We ran DD-r2SCAN on the Si_Al–Zn_Al pair in w-aluminum nitride (in its lowest form at each charge) (remark: not checked against measurements) and found that its minimum principal component of the elastic dipole tensor, charge state +1, Fermi level at the valence band maximum (positive for expansion) is -1.6 eV, its intermediate principal component of the defect elastic dipole in charge state +1, Fermi energy at the valence-band maximum, positive for a defect that expands the host is -0.7 eV and its P_1 in the +1 charge state for E_F = E_v (elastic dipole principal values ordered P_1 ≥ P_2 ≥ P_3, positive for dilatation of the crystal) is 4.3 eV.

We ran PBEsol ΔSCF on r2SCAN+rVV10 geometries on a C atom (in C2H5O; bonded to 2 H, O and C) of the adsorbed product of the step OH* + EtOH → OEt* + H2O on hydroxylated (111)-oriented slab of bixbyite In₂O₃ with 3.4 bridged OH groups per nm² (coverage 0.56 per nm²) (remark: the product may have lower forms) and found that its C 1s core-level binding energy (CLBE, from the surface's pre-adsorption vacuum level, aligned to one measured peak) is 290.45 eV.

We ran LAK on r2SCAN geometries on a Ga atom (bonded to 4 O at 1.82 to 1.96 Å) in gallium zinc oxide (amorphous, 5 Ga per 1 Zn) (defect-free, quenched sample 6) (remark: such values missed their lab check; a learned potential made the glass) and found that its nuclear quadrupole coupling constant C_Q of ⁷¹Ga is -33.0 MHz.

When Zr on Ga's site next to a vacancy of Ga in beta-Ga2O3 (space group C2/m) (on the Ga site with 4 O neighbours at a mean 1.84 Å and the Ga site with 4 O neighbours at a mean 1.84 Å, net spin 2 μB at charge +2 and 1 μB at charge +1) is calculated with r2SCAN meta-GGA (remark: the same atoms are lower as another defect; one charge is never the lowest (negative U); the spin is unsure; the pair isn't bound at some charges; one vibration describes it poorly; from an extrapolated curve; such barriers missed their lab check, and real ones can be far lower), the classical electron capture barrier at charge +2 from the configuration coordinate diagram is 0.05 eV and the Marcus activation energy for electron capture by the defect in charge state +2 is 0.15 eV.